DFT results

Formula	Symmetry	Case	Theory	Remark	Anisotropic component (A∥ − A_iso)/2 of the ⁹¹Zr hyperfine tensor [MHz]
HfZrO₄	Pc	silver-on-hafnium substitution, polar orthorhombic phase, Hf and Zr in alternate (001) planes, charge +1, spin 1, about C1 symmetry, nucleus: Zr with 7 O at 2.02 to 2.26 Å, 4.37 Å from the atom with the most spin	hybrid DFT (HSE06)	hardly checked against measurements for such a metal; a lower, rearranged state exists; the isotropic part lacks core polarization	-0.37